RPBE predicts that diffusion of the interstitial F along the Σ5 (310)[001] symmetric tilt grain boundary in L12 Al3Sc (remark: not checked against measurements; may depend on the cell's width) has a migration barrier (along [001]) of 0.72 eV, a migration barrier in the easiest direction minus the bulk's of 0.22 eV and a migration barrier in the easiest direction minus the bulk's, plus the segregation energy of -1.07 eV. RPBE gives diffusion of the N vacancy along the Σ3 (112)[1-10] symmetric tilt grain boundary in rock-salt TiN (remark: not checked against measurements) a migration barrier (along [1-10]) of 2.05 eV, a migration barrier (along [11-1]) of 3.39 eV, a migration barrier in the easiest direction minus the bulk's of -1.28 eV and a migration barrier in the easiest direction minus the bulk's, plus the segregation energy of -1.63 eV. RPBE on r²SCAN geometries gives Sb$_{i}$ migration in TaB$_{2}$ [P6/mmm] (remark: not checked against measurements) a migration barrier (within the (001) plane) of 1.92 eV, a upper bound on the migration barrier (in all three dimensions) of 4.59 eV and a solution energy at the highest saddle (against bulk Sb) of 15.57 eV. PBEsol on r²SCAN geometries predicts that vacancy-assisted Os migration in Ru [P6$_{3}$/mmc] (Ru-site substitutional–vacancy pair, vacancy also on the Ru site) (remark: not checked against measurements) has a migration barrier (in all three dimensions) of 2.76 eV, a top of the highest hop in which the guest moves (above the lowest guest-vacancy pair) of 2.76 eV and a solute-vacancy binding energy (positive if they attract) of 0.02 eV. optB86b-vdW on r²SCAN geometries predicts that vacancy-assisted Sc migration in Mo [Im-3m] (Mo-site substitutional–vacancy pair, vacancy also on the Mo site) (remark: not checked against measurements) has a migration barrier (in all three dimensions) of 1.25 eV, a top of the highest hop in which the guest moves (above the lowest guest-vacancy pair) of 0.69 eV and a solute-vacancy binding energy (positive if they attract) of 0.06 eV. RPBE gives the W adatom on Si-terminated C11b WSi2(112) (top atoms shifted to the lowest form found in the cut's own cell) (remark: the same calculation in r2SCAN missed its lab check on pure metals' adatoms; its lowest form is W on Si's site plus Si adatom; a lower path may exist; may depend on the cell's size; uses lower magnetic states in which it wasn't relaxed; this form of the face wouldn't be stable in equilibrium) a migration barrier (along [11-1]) of 1.36 eV, a saddle-point energy relative to the unreconstructed defect (along [11-1]) of 1.17 eV, a migration barrier (across [11-1]) of 1.29 eV and a saddle-point energy relative to the unreconstructed defect (across [11-1]) of 1.10 eV. optB86b-vdW on r²SCAN geometries gives vacancy-assisted Cu migration in NiSi$_{2}$ [Fm-3m] (Si-site substitutional–vacancy pair, vacancy also on the Si site) (remark: not checked against measurements; activation energies built on it missed their lab check) a migration barrier (in all three dimensions) of 1.37 eV and a top of the highest hop in which the guest moves (above the lowest guest-vacancy pair) of 1.37 eV. r²SCAN gives the Cd–vacancy pair moving on the Zn sublattice in wurtzite ZnO (path: the lowest for long-range travel, charge -2) (remark: not checked against measurements) a migration barrier of 1.09 eV. RPBE predicts that the Si adatom on the Si termination of C11b-MoSi$_{2}$(101) (lowest-energy termination, no surface reconstruction) (remark: the same calculation in r2SCAN missed its lab check on pure metals' adatoms; this ideal face wouldn't be stable in equilibrium) has a migration barrier (along [010]) of 0.38 eV and a migration barrier (across [010]) of 0.54 eV. PBEsol on r²SCAN geometries gives vacancy-assisted Nb migration in Zr [P6$_{3}$/mmc] (Zr-site substitutional–vacancy pair, vacancy also on the Zr site) (remark: not checked against measurements) a migration barrier (within the (001) plane) of 0.60 eV, a upper bound on the migration barrier (in all three dimensions) of 0.76 eV, a top of the highest hop in which the guest moves (above the lowest guest-vacancy pair) of 0.60 eV and a solute-vacancy binding energy (positive if they attract) of 0.07 eV. RPBE predicts that diffusion of the pair of substitutional Ta and a vacancy on Si sites along the coincidence interface of tetragonal MoSi2(110) with Ti-terminated TiN(111) (4:9 coincidence cell, rotation angle 0.1°, TiN strained by 0.9% and 0.6%) (remark: the same calculation in r2SCAN missed its lab check; an idealized interface) has a migration barrier (along [-111]) of 1.99 eV, a migration barrier (in the plane, perpendicular to [-111]) of 1.99 eV and a migration barrier in the easiest direction minus the bulk's of 0.83 eV. PBEsol gives diffusion of the pair of substitutional B and a vacancy on Si sites along the Σ5 (310)[001] symmetric tilt grain boundary in fluorite CoSi2 (remark: not checked against measurements; a lower path may exist) a migration barrier (along [001]) of 2.71 eV, a migration barrier (along [1-30]) of 2.85 eV, a migration barrier in the easiest direction minus the bulk's of 1.21 eV and a migration barrier in the easiest direction minus the bulk's, plus the segregation energy of -1.18 eV.